{"compound": "the reaction Mo(PhMe)2* → Mo(cyclo[C(CH2)CHCHCHCHCH])(PhMe)* + H* on Mo(110) precovered with 9.1 O per nm²", "system": "1.75 nm² cell", "method": "rev-vdW-DF2", "remark": "this method missed its lab check on clean surfaces' barriers; includes a transfer of charge that depends on the cell, and is probably overstated; the barrier may be too high, as the path starts above the reactants' lowest state; the layer rearranges into a higher form than its reference, and a lower one may exist", "activation barrier from the adsorbed reactant [eV]": 1.14}
{"compound": "reaction Ru(EtCp)(dmpd)* → Ru(cyclo[C(CH2CH3)CCHCHCH])(dmpd)* + H* on Ru(10-15) precovered with 5.9 CO per nm²", "system": "1.69 nm² cell, dmpd: 2,4-dimethylpentadienyl", "method": "RPBE//rev-vdW-DF2", "remark": "the barrier may be too high, as the path starts above the reactants' lowest state; the reactant is unbound in this method, so this means little", "activation barrier from the adsorbed reactant [eV]": 1.64}
{"compound": "reaction Al(CH3)2(Cp)* → Al(CH3)(Cp)* + CH3* on Al-terminated D023-ZrAl3(110)", "method": "RPBE//rev-vdW-DF2", "remark": "the saddle has no imaginary mode on a rigid slab", "activation barrier from the adsorbed reactant [eV]": 0.00, "energy of the transition state relative to the gas-phase reactant [eV]": -0.12}
{"compound": "cleavage of SiH3Cl* into SiH2Cl* and H* on the (111) face of Ni/Si-terminated NiSi predosed with 1.9 acac per square nanometre", "system": "1.54 nm² cell, acac: acetylacetonate", "method": "r²SCAN+rVV10//rev-vdW-DF2", "remark": "the same calculation in rev-vdW-DF2 missed its lab check on clean surfaces' barriers; getting through the layer probably has a higher barrier; the top lies below the separated reactants or products", "activation barrier from the adsorbed reactant [eV]": -0.02, "reverse activation barrier from the separately adsorbed products [eV]": 1.15, "energy of the transition state relative to the gas-phase reactant [eV]": -0.52}
{"compound": "the reaction Rh(cyclo[CCHCHCHCH])(cod)* → Rh(cod)* + cyclo[CCHCHCHCH]* on Rh(100)", "system": "cod: 1,5-cyclooctadiene", "method": "rev-vdW-DF2", "remark": "this method missed its lab check; an adsorbate's ring lies on the surface, and has nearly left its metal", "activation barrier from the adsorbed reactant [eV]": 0.63}
{"compound": "decomposition of surface-bound O2 to 2 surface-bound oxygen atoms on Ir(211) already carrying 9.1 O per nm²", "system": "surface cell area 1.09 nm²", "method": "optB88-vdW//rev-vdW-DF2", "remark": "the same calculation in rev-vdW-DF2 missed its lab check on clean surfaces' barriers; the layer rearranges into a higher form than its reference, and a lower one may exist; the layer has a lower arrangement that the search missed; the search may have missed a lower arrangement of the layer", "activation barrier from the adsorbed reactant [eV]": 0.19, "reverse activation barrier from the separately adsorbed products [eV]": 1.49}
{"compound": "MoO2Br2(ads) → MoOBr2(ads) + O(ads) on Si-terminated tetragonal MoSi2(112), CH3-precovered at 6.5 nm⁻²", "system": "surface cell area 1.24 nm²", "method": "RPBE//rev-vdW-DF2", "remark": "the surface itself rearranges; the layer rearranges into a higher form than its reference, and a lower one may exist; it may split as it lands; the layer has a lower arrangement that the search missed; the saddle has no imaginary mode on a rigid slab; may include a further rebuilding of the surface; the reactant is unbound in this method, so this means little", "activation barrier from the adsorbed reactant [eV]": 0.40}
{"compound": "the reaction Al(CH3CH(CH2)CH3)F* → AlF* + CH3CH(CH2)CH3* on Al-terminated NiAl(100)", "method": "RPBE//rev-vdW-DF2", "remark": "the saddle has no imaginary mode on a rigid slab; the barrier may be too low, as DFT didn't follow the whole path", "activation barrier from the adsorbed reactant [eV]": 0.57}
{"compound": "the reaction AlH2(N(CH3)3)* → AlH(N(CH3)3)* + H* on Al/Cu-terminated η2-CuAl(001) (axes b < c < a)", "method": "rev-vdW-DF2", "remark": "this method missed its lab check", "activation barrier from the adsorbed reactant [eV]": 0.66}
{"compound": "fragmentation of surface-bound Al(C2H5)3 into Al(C2H5)2 and C2H5 adsorbates on Al-terminated RuAl(100) after preadsorption of 5.6 × 10¹⁴ Cl atoms/cm²", "system": "surface cell area 1.07 nm²", "method": "r²SCAN+rVV10//rev-vdW-DF2", "remark": "the same calculation in rev-vdW-DF2 missed its lab check on clean surfaces' barriers; the search may have missed a lower arrangement of the layer", "activation barrier from the adsorbed reactant [eV]": 0.40}
{"compound": "HfHNF* dissociation to HfHN* + F* on the HfN(100) surface exposing both Hf and N", "method": "r²SCAN+rVV10//rev-vdW-DF2", "remark": "the same calculation in rev-vdW-DF2 missed its lab check", "activation barrier from the adsorbed reactant [eV]": 1.18}
{"compound": "the reaction Ti(CH3)Cl3* → TiCl3* + CH3* on Al-terminated γ-TiAl(110) precovered with 8.8 H per nm²", "system": "1.37 nm² cell", "method": "rev-vdW-DF2", "remark": "this method missed its lab check on clean surfaces' barriers", "activation barrier from the adsorbed reactant [eV]": 0.84, "energy of the transition state relative to the gas-phase reactant [eV]": -1.58, "energy of the transition state less that on the clean surface, both relative to the gas [eV]": 0.08}
{"compound": "the reaction HCl* → Cl* + H* on Si-terminated CoSi2(111) precovered with 5.4 N per nm²", "system": "1.12 nm² cell", "method": "rev-vdW-DF2", "remark": "this method missed its lab check on clean surfaces' barriers; the surface itself rearranges; the layer rearranges into a lower form than its reference; an adsorbed state may be short-lived; only a state on top of the layer, and a chemisorbed one may have been missed; counts from the reactant's rearranged layer; may include a further rebuilding of the surface; the layer is metastable", "activation barrier from the adsorbed reactant [eV]": 0.18}
{"compound": "CH2C(O)CHC(ads) → CH2CCHC(ads) + O(ads) on Al-terminated Ni2Al3(10-11)", "method": "r²SCAN+rVV10//rev-vdW-DF2", "remark": "the same calculation in rev-vdW-DF2 missed its lab check", "activation barrier from the adsorbed reactant [eV]": 1.47}